Q: What does rev-vdW-DF2 give for NiIr5 (Cmmm)?
A: The electronic DOS in a window of about ±0.2 eV centered on the Fermi energy is 1.303 states/eV per atom.

Task: estimate the GGA-PBEsol result for Ba4SiGe3 (Cm).
Answer: compression modulus 34 GPa

Q: What does PBEsol+D3(BJ) give for Ga2S2Te (I4_1md) ((110) in-plane biaxial strain of -3%)?
A: The calculated minimum direct band gap is 1.960 eV.

Q: What does MACE-MPA-0 (machine-learned potential) give for WLuN3 (C2/m) (remark: doubtful: it relaxed to a cell whose proportions differ from the given one's by over 8%)?
A: The formation energy per atom is -1.07 eV atom⁻¹.